Calculated properties

At the r2SCAN-D4//ωB97X-D3(BJ) level, the gas-phase dissociative electron attachment e⁻ + AlMe(nPr) → Al(nPr) + CH3⁻ (remark: not checked against measurements) shows a minimum energy thermochemically required for the reaction at 0 K of 2.18 eV.